Calculated properties

compound	space group	system	functional	remark	result
Be atom inserted into amorphous MoN	-	initially placed in the largest voids and relaxed, averaged over sites	DFT-r2SCAN	not checked against measurements; a learned potential made the glass; an estimate, as the glass settled further at some sites	solution energy with respect to elemental bulk Be -0.66 eV
cubic RuTi	Pm3̄m, No. 221	Sb(Ru)	PBEsol on r²SCAN geometries	not checked against measurements	dissolution energy of Sb with elemental bulk Sb and Ru as reference states 2.00 eV